{"formula": "germanium(II) sulfide", "case": "nanosheet", "xc": "PBEsol", "min. optical phonon freq. at Γ (imag. as negative) [cm^-1]": 84.53}
{"formula": "ordered WSe1.75Te0.25", "sg": "No. 8", "xc": "GFN1-xTB (tight binding)", "min. optical phonon freq. at Γ (imag. as negative) [cm^-1]": 30.98}